When an In atom (bonded to 5 O; 3.96 Å from the defect) at interstitial H (charge -1; as H on metal; nearest metals Ga at 1.5 Å, Ga at 3.2 Å and In at 4.0 Å) in amorphous InGaZnO4 of low density (4.75 g/cm³) is calculated with HSE06 on r2SCAN geometries (remark: such values missed their lab check, which had only other elements; a learned potential made the glass; usually not the lowest form at this charge), the indium-115 quadrupolar coupling C_Q is -213 MHz.